H-saturated diamond(111) with every topmost C atom capped by one H, etch step (*C)3CH + HCl(g) → (*C)3CCl + H2(g) (HCl replacing H), simulation cell of 0.88 nm²; rev-vdW-DF2//r2SCAN+rVV10 (remark: r2SCAN+rVV10 missed its lab check on barriers; the saddle may be that of another motion); barrier height ΔE‡ above the adsorbed pre-reaction complex 2.66 eV; TS energy relative to isolated reactants 2.53 eV; activation energy of the reverse reaction starting from the adsorbed products 2.05 eV; max(E_later − E_earlier) over all pairs of states on the reaction pathway, desorption included 2.66 eV
H-terminated Ge(111) (one H per surface Ge atom), etch step (*Ge)SiF3 + H2O(g) → *GeH + SiF3(OH)(g) (H2O breaking the last Si-Ge back bond), simulation cell of 1.25 nm²; r2SCAN+rVV10 (remark: this method missed its lab check on barriers); barrier height ΔE‡ above the adsorbed pre-reaction complex 1.33 eV; TS energy relative to isolated reactants 1.09 eV; activation energy of the reverse reaction starting from the adsorbed products 2.11 eV; max(E_later − E_earlier) over all pairs of states on the reaction pathway, desorption included 1.33 eV
otherwise H-covered Si(110), reaction Si2H6(g) → Si2H5* + H* (dissociative adsorption) at two top atoms that face each other across a trough (bare Si and bare Si), 1.25 nm² cell; HSE06-D3(BJ)//r2SCAN+rVV10 (remark: r2SCAN+rVV10 missed its lab check on barriers; a barrierless path may exist); ΔE‡ (from the adsorbed state) 0.10 eV; ETS relative to separated reactants -0.32 eV; energy barrier of the reverse step 2.35 eV; overall energy barrier (largest rise from any state to a later one) 0.10 eV
hydroxylated α-cristobalite SiO2(101) with 4.9 single silanols per nm², reaction O-Cr(C5H5)* + H2O → O-Cr(OH)* + CpH (co-reactant's ligand exchange; following O-H* + CrCp2 → O-Cr(C5H5)* + CpH; the grafted Cr is bonded to one O and one OH of the surface), A = 1.63 nm² per surface cell; r2SCAN+rVV10 (remark: this method missed its lab check on barriers; a lower path may exist); ΔE‡ (from the adsorbed state) 0.98 eV; ETS relative to separated reactants 0.10 eV; reverse reaction barrier relative to the adsorbed product state 0.70 eV; max(Ej − Ei) over all states i and later states j of the reaction path, including the desorbed state 1.61 eV
alpha-AlF3 (01-12), 5-fold coordinated site, ligand transfer F* + HBr → Br* + HF, which hands Br to a top Al atom (originally bonded to 5 F), surface area of 1.92 nm² per cell; HSE06-D3(BJ)//r2SCAN+rVV10 (remark: r2SCAN+rVV10 missed its lab check on barriers; no saddle was found; the ligand ends on another atom); barrier height measured from the adsorbed state 1.17 eV
adsorbate-free AlAs(001)-c(4×4)β, reaction PH3(g) → PH2* + H* (dissociative adsorption) at the two atoms of one dimer (bare As and bare As), central dimer of the block, 1.28 nm² supercell; HSE06-D3(BJ)//r2SCAN+rVV10 (remark: r2SCAN+rVV10 missed its lab check on barriers); intrinsic activation energy (adsorbed state to transition state) 1.96 eV; TS energy relative to isolated reactants 1.60 eV; overall energy barrier (largest rise from any state to a subsequent one) 1.96 eV
monoclinic HfO2(-111) hydroxylated to 2.3 terminal OH/nm² and 2.3 bridging OH/nm², with 2.3 H2O/nm², reaction O-H* + MoO2Cl2 → O-MoO2Cl* + HCl (first ligand exchange), in-plane supercell area of 1.31 nm²; RPBE//r2SCAN+rVV10 (remark: r2SCAN+rVV10 missed its lab check on barriers; other bonds change too; the saddle covers only part of the step); intrinsic activation energy (adsorbed state to transition state) 0.40 eV; TS energy relative to isolated reactants 0.32 eV; reverse barrier from an intermediate 0.58 eV; overall barrier Eb (biggest climb from any state to a downstream state, up to and including desorption) 0.40 eV
otherwise clean Si(001)-2×1, with its top layer of Ge, reaction SbH* → Sb* + H* (decomposition of an adsorbed fragment; the group's H moves to a surface Ge atom that is bonded to its site) bridging neighbouring atoms of two dimers in one row (Ge and Ge), 2.36 nm² cell; r2SCAN+rVV10 (remark: this method missed its lab check on barriers; a state with two lone dangling bonds may have a lower, spin-polarized form); reaction barrier 0.68 eV; Ea (reverse) 0.92 eV
non-crystalline Nb2O5, reaction Nb-O + NH3 → Nb-NH2 + H-O of one molecule with one Nb-O bond, via the lowest-energy TS located among the bonds studied; PBE0-D3(BJ) on r2SCAN+rVV10 geometries (remark: barely checked against measurements; a learned potential made the glass; probably about 0.2 eV too low, to judge by coupled cluster on molecules; the search is unsure in glasses with a metal); barrier to reaction from the molecule's energetically most favourable state beside the bond 1.26 eV
otherwise clean (110)-oriented GaSb surface, reaction Ga(C2H5)2* → GaC2H5* + H* + C2H4(g) (β-hydride elimination; the group's β H atom goes to a surface Ga atom that is three or more bonds from its site) at two bonded surface atoms (Ga-H and Sb-Ga(C2H5)2), A = 1.58 nm² per surface cell; rev-vdW-DF2//r2SCAN+rVV10 (remark: not checked against measurements); activation energy barrier (Ea) 1.29 eV; reverse reaction barrier relative to the adsorbed product state 0.49 eV; max(Ej − Ei) over all states i and later states j of the reaction path, including the desorbed state 1.30 eV
bare In0.5Ga0.5As(110), etch step *AsH2 + *AsH → *As + AsH3(g) (AsH3 forming from AsH2 and a neighbouring AsH; once the site has reacted with 3 HCl), 1.46 nm² cell; r2SCAN+rVV10 (remark: not checked against measurements; a higher saddle may lie on the way; the alloy is an ordered stand-in; the initial surface may have a lower form; the saddle covers only a later part of the step); activation energy barrier 1.34 eV
a-SiO2 (1 OH per 6 Si, Si36O75H6 supercell), reaction Si-OH + CH3OH → Si-OCH3 + H2O of one molecule with one Si-OH bond, one site selected for low TS energy, d(Si–O) = 1.61 Å, ∠Si–O–H = 121°, attacked Si with 4 O neighbors, leaving O with 1 H and 1 Si; r2SCAN+rVV10 (remark: barely checked against measurements; the glass is a bond-switching model; probably about 0.2 eV too low, to judge by coupled cluster on molecules; the highest of 2 saddles); barrier to reaction from the molecule's energetically most favourable state beside the bond 1.19 eV
fluorinated wurtzite ZnO(10-10), with 11.9 F per nm², ligand transfer F* + ZrCl4 → Cl* + ZrFCl3, which hands Cl to a top Zn atom (originally bonded to 4 F and 1 O), 1.34 nm² cell; HSE06-D3(BJ)//r2SCAN+rVV10 (remark: r2SCAN+rVV10 missed its lab check on barriers; a higher saddle may lie on the way; other bonds change too; the surface is metastable, as it has a lower form); barrier height measured from the adsorbed state 0.35 eV
RuAl(110) with 1.0 F per nm² on its terrace, etch step *RuF + *F → RuF2(g) (the Ru is an adatom, and takes F from the terrace), 1.00 nm² cell; RPBE//r2SCAN+rVV10 (remark: not checked against measurements; its electronic state is in doubt; r2SCAN+rVV10's magnetism here may be an artefact); forward activation energy 0.74 eV
GaAs(110) surface terminated by one OH per top-layer Ga and one H per top-layer As, reaction O-H* + Hf(NMe2)4 → O-Hf(NMe2)3* + HNMe2 (first ligand exchange), A = 1.35 nm² per surface cell; ωB97M-V//r2SCAN+rVV10 (remark: r2SCAN+rVV10 missed its lab check on barriers; a barrierless path may exist; a lower path may exist; a more strongly bound state lies off this path); ΔE‡ (from the adsorbed state) 0.05 eV
unpassivated Ir(111) surface, reaction MoCl5 → MoCl4* + Cl* (dissociative adsorption), A = 1.02 nm² per surface cell; rev-vdW-DF2//r2SCAN+rVV10 (remark: r2SCAN+rVV10 missed its lab check on barriers); ΔE‡ (from the adsorbed state) 0.15 eV; ETS relative to separated reactants -3.32 eV; energy barrier of the reverse step 0.28 eV
amorphous GaF3, ligand transfer F* + SiCl2(CH3)2 → Cl* + SiFCl(CH3)2, which hands Cl to a top Ga atom (originally bonded to 5 F), 1.39 nm² cell; RPBE//r2SCAN+rVV10 (remark: r2SCAN+rVV10 missed its lab check on barriers; one site of one small amorphous model); barrier height measured from the adsorbed state 0.36 eV; transition state energy with respect to the separated reactants 0.60 eV; activation energy of the reverse reaction, measured from the adsorbed products 0.70 eV
amorphous Si3N4 with 4.3 NH2 and 4.3 NH per nm², etch step (*N)3Si(NH2) + HF(g) + NH3(g) → (*N)3SiF + NH3(g) + NH3(g) (HF replacing NH2, with NH3 as the proton's relay), at the Si that starts bonded to N at 1.73, N at 1.73, N at 1.79 and N at 1.79 Å, whose 1.73 Å bond breaks, 1.16 nm² cell; r2SCAN+rVV10 (remark: this method missed its lab check on barriers; a proton is already shared or passed in the adsorbed state; its edge-sharing tetrahedra may be unusually reactive; one patch of a glass that a learned potential made; one site of one small amorphous model; the surface is metastable, as it has a lower form); barrier height ΔE‡ above the adsorbed pre-reaction complex 1.10 eV; max(E_later − E_earlier) over all pairs of states on the reaction pathway, desorption included 1.10 eV
(0001) LaF3 surface, ligand transfer F* + Al(CH3)3 → CH3* + AlF(CH3)2, which hands CH3 to a top La atom (originally bonded to 9 F; already with 1 CH3 in place of as many F), surface area of 1.33 nm² per cell; HSE06-D3(BJ)//r2SCAN+rVV10 (remark: r2SCAN+rVV10 missed its lab check on barriers; a higher saddle may lie on the way; a lower path may exist); barrier height measured from the adsorbed state 1.69 eV; transition state energy with respect to the separated reactants 0.11 eV; activation energy of the reverse reaction, measured from the adsorbed products 0.41 eV
hydroxylated α-Al2O3(0001), with 15.3 bridging OH per nm², reaction O-AlMe(OiPr)* + O3 → O-AlMe(OCMe2-OOOH)* (oxidant's insertion; following O-H* + AlMe2(OiPr) → O-AlMe(OiPr)* + CH4; the grafted Al is bonded to one O and one OH of the surface), 1.37 nm² cell; r2SCAN+rVV10 (remark: not checked against measurements; a barrierless path may exist; a higher saddle may lie on the way; a lower path may exist; a spin crossing wasn't calculated; an electron probably moves on adsorption; its electronic state is in doubt; one determinant describes ozone poorly; the surface has already gained unpaired spins); ΔE‡ (from the adsorbed state) 0.90 eV
hydroxylated anatase TiO2(001), with 4.7 terminal OH per nm², reaction OH* + H2S → SH* + H2O (surface group's replacement), 1.28 nm² cell; rev-vdW-DF2//r2SCAN+rVV10 (remark: not checked against measurements); ΔE‡ (from the adsorbed state) 0.82 eV; ETS relative to separated reactants 0.38 eV; reverse reaction barrier relative to the adsorbed product state 0.23 eV; max(Ej − Ei) over all states i and later states j of the reaction path, including the desorbed state 1.04 eV
unpassivated Rh(111) surface, reaction WCl4* → WCl3* + Cl* (further dissociation; following WCl5 → WCl4* + Cl*; the grafted W is bonded to four Rh of the surface), A = 0.99 nm² per surface cell; RPBE//r2SCAN+rVV10 (remark: not checked against measurements; its electronic state is in doubt; r2SCAN+rVV10's magnetism here may be an artefact); activation energy barrier (Ea) 0.26 eV
LiF(100), ligand transfer F* + Ti(NMe2)4 → NMe2* + TiF(NMe2)3, which hands NMe2 to a top Li atom (originally bonded to 5 F), 1.18 nm² cell; HSE06-D3(BJ)//r2SCAN+rVV10 (remark: r2SCAN+rVV10 missed its lab check on barriers; a higher saddle may lie on the way; a lower path may exist; crowded by its periodic images; the saddle may be that of another motion); barrier height measured from the adsorbed state 1.98 eV; transition state energy with respect to the separated reactants 1.03 eV; reverse barrier from an intermediate 0.06 eV
θ-TaN(0001), with a full layer of NH in the places of the next N, reaction N-Ta(NtBu)(NEt2)2* + H → N-Ta(NtBu)(NEt2)* + HNEt2 (ligand's removal by a hydrogen atom; following N-H* + Ta(NtBu)(NEt2)3 → N-Ta(NtBu)(NEt2)2* + HNEt2; the grafted Ta is bonded to one N of the surface), A = 0.89 nm² per surface cell; RPBE//r2SCAN+rVV10 (remark: not checked against measurements; its electronic state is in doubt); ΔE‡ (from the adsorbed state) 0.92 eV; ETS relative to separated reactants 0.08 eV; reverse reaction barrier relative to the adsorbed product state 2.80 eV